* (110)-oriented Sc5Bi4Te surface (space group I4/m, no. 87), 13.2 Å thick film: N12 calculated bandgap 0.0 eV
* TaNb3As2P2 (space group C2, no. 5): r2SCAN meta-GGA formation energy from the elements -0.9 eV atom⁻¹
* (110)-oriented Zr6C5 surface (space group C2/m, no. 12), 14.2 Å thick film: DFT-LDA D(E) averaged from about 0.2 eV below to about 0.2 eV above E_F 0.392 states/eV per atom
* Hf2CoAu (space group P21/m, no. 11): DFT (PBEsol) Debye characteristic temperature from elastic data 227.2 K